Simulation summary

DFT (r2SCAN) gives IrAsTe [Pmn21] (+2% biaxial strain in the (100) plane, other dimensions held) a mean distance to the nearest neighbour of 2.576 Å, a shortest distance from As to its first shell of neighbours of 2.533 Å and a longest distance from As to its first shell of neighbours of 2.720 Å. DFT (r2SCAN) predicts that Ni5SnSb [P4/mmm] (on the lattice of Pt5SnSb) has a mean distance to the nearest neighbour of 2.750 Å and a mean distance from the Ni site to its first shell of neighbours of 2.786 Å.